Simulation summary

With rVV10, we obtain for a freestanding sheet of Pd₂Te₂SeS (P3m1, no. 156) (N = 3 layers) an electronic DOS in a window of about ±0.2 eV centered on the Fermi energy of 0.432 states/eV per atom.
Calculations on the (1 0 0) face of Cu₂SrSiS₄ (I4̄2m, no. 121) (t_film = 6.1 Å) with hybrid DFT (HSE06) yield a γ_surf of 0.34 J/m^2.
With WC, we obtain for Cu substituting for Pt in Pt2Sn3 (P63/mmc) (25% Cu) an electronic DOS in a window of about ±0.4 eV centered on the Fermi energy of 0.340 states/eV per atom.
With PET-OMat-S (machine-learned potential), we obtain for Ge4SeTe3 (P2/c) an atomic volume of 27.1 Å^3/atom.
With DFT (PBEsol), we obtain for Ag₃Pd₃CaSr₂Ba₃ (C2, no. 5) a calculated energy gap of 0.00 eV.
With DFT (r2SCAN), we obtain for Mg3Sc4Cu (P4/mmm) an electronic DOS in a window of about ±0.4 eV centered on the Fermi energy of 0.928 states/eV per atom.
With hybrid DFT (HSE06), we obtain for substitutional vanadium on the Sn site in SnSrO₃ (Imma, no. 74) (substituted fraction x = 1/6) a calculated highest occupied to lowest unoccupied eigenvalue gap of 2.959 eV, a net spin magnetic moment per cell of 1 Bohr magnetons and a largest local magnetic moment (spin contribution) of 0.855 Bohr magnetons.
With DFT (r2SCAN), we obtain for a slab cut parallel to the (100) plane of Ga₂Pt₂Ba (about 9 Å thick, with aluminum in place of the outermost gallium) a vacuum work function of 3.41 eV.
With DFT (LDA), we obtain for a slab cut parallel to the (110) plane of MgF₂ (about 10 Å thick, with chlorine in place of the outermost fluorine) an ionisation energy of 6.52 eV.
Calculations on Fr₂Te₃ (Cmc2₁, no. 36) with hybrid DFT (HSE06) yield a calculated min. direct gap of 1.358 eV.
Calculations on L12 Co₃V with DFT (PBEsol) yield an electronic DOS in a window of about ±0.2 eV centered on the Fermi energy of 0.854 states/eV per atom and an avg. Fermi velocity vF of 2.766 10⁵ m/s.
With hybrid DFT (HSE06), we obtain for BiGaMg₂N₄ (Pmc2₁, no. 26) (remark: doubtful) a hole conductivity effective mass (directional harmonic mean) of 0.847 m₀.
Calculations on the (0 0 1) face of Ag₇Au₃ (C2/m, no. 12) (t_film = 14.3 Å) with v2-sregTM yield a vacuum work function of 4.47 eV.
Calculations on RhCo3Pt2 (P-3m1) with DFT (PBEsol) yield a magnetic moment of 1.14 μB per atom.
With DFT (PBEsol), we obtain for Sb substituting for Te (site 2 of 2) in Hg4STe3 (P-4m2) (8.33% Sb) (remark: doubtful) a net spin magnetic moment per cell of 0.233 Bohr magnetons and a largest local magnetic moment (spin contribution) of 0.034 Bohr magnetons.
Calculations on Rh substituting for Si in Bi4Si3O12 (I-43d) (1 in 6) with DFT (r2SCAN) yield an a of 10.36 angstrom, an average bond length at the dopant site (4 nearest neighbors) of 1.888 angstrom and a volume change per atom of 1.483 %.